Formula & Symmetry & Case & Functional & Remark & Result \\
\hline
CsCl-type IrSc & - & - & PBEsol & - & bulk modulus 185 GPa \\
Cs2Hg3SiTe6 & C2/c & - & r2SCAN & - & formation energy -0.53 eV/atom \\
double perovskite WNiBa$_{2}$O$_{6}$(331) & - & - & r2SCAN+U & may be polar & surface energy 1.22 J/m2 \\
NaAlSi$_{6}$OC$_{4}$N$_{14}$ & P2$_{1}$ & - & r2SCAN & - & density 2.20 g/cm³; energy above competing phases 58 meV/atom; cohesive energy 5.84 eV/atom \\
TaAg$_{3}$Te$_{4}$ & P$\bar{4}$3m & temperature: 600, bands: hse06, carriers: electrons, doping: 19 & phonons at Γ and the response to a field (r2SCAN+rVV10) & - & static permittivity, as AMSET was given it 7.2; polar phonon's effective energy 13 meV \\
GeSi$_{2}$Se$_{6}$ & C2/c & - & HSEsol & - & calculated band gap 2.07 eV \\
AlLiSiS$_{4}$ & Pc & - & r2SCAN+rVV10 & - & density 2.17 g/cm³; energy above competing phases 15 meV/atom; cohesive energy 4.36 eV/atom \\
SrB2C8 & C2/c & temperature: 300 & r2SCAN & - & lattice thermal conductivity in its best direction at 300 K by the Boltzmann equation in r2SCAN 82.24 W/(m K); mean lattice thermal conductivity with one isotope of each element at 300 K by the Boltzmann equation in r2SCAN 57.13 W/(m K); share of the heat-carrying phonons' scattering that is by four-phonon collisions at 300 K by the Boltzmann equation in r2SCAN 4.8 %; free path beyond which half of the heat is carried at 300 K by the Boltzmann equation in r2SCAN 40.8 nm; lattice thermal conductivity along a at 300 K by the Boltzmann equation in r2SCAN 65.72 W/(m K); lattice thermal conductivity along b at 300 K by the Boltzmann equation in r2SCAN 82.24 W/(m K) \\
Sn$_{4}$Ti$_{9}$O$_{26}$ & C2/m & gap: HSE06, wavelength: 589, thickness: 500 & r2SCAN with independent particles and HSE06's gap, at long wavelengths & - & long-wave refractive index by independent particles 2.15; long-wave birefringence by independent particles 0.269 \\
Al$_{2}$SeO$_{6}$ & P$\bar{3}$1m & - & r2SCAN & - & formation energy -1.89 eV/atom \\
HfMgSe$_{2}$ & P6$_{3}$/mmc & - & HSE06 & - & calculated band gap 0.64 eV \\
YBiSe2 & R-3m & - & r2SCAN+rVV10 & - & net magnetic moment 0.00 μB/atom \\